| Crystal | System | Theory | Remark | ¹H isotropic hyperfine coupling constant [MHz] | ¹H hyperfine interaction along the principal axis of weakest coupling [MHz] | ¹H hyperfine interaction along the principal axis of second-strongest coupling [MHz] | ¹H hyperfine interaction along the principal axis of strongest coupling [MHz] |
|---|---|---|---|---|---|---|---|
| amorphous InGaZnO4 of low density (5.24 g/cm³) | H atom (neighbours In at 2.29 Å (which has 5 O); nearest O at 2.36 and 2.42 Å) with the most spin in its sphere at interstitial H (charge 0; as H on metal; nearest metals In at 2.3 Å, Ga at 3.1 Å, In at 3.1 Å, Zn at 3.2 Å and In at 3.2 Å) | HSE06 on r2SCAN geometries | a learned potential made the glass; this form is never the stable one in HSE06 | 1258 | 1253 | 1258 | 1262 |